Simulation summary

With HSE06, we obtain for InBi2Te in P-1 (remark: doubtful: it includes the strain energy of another functional's geometry) a formation energy of -0.13 eV per atom.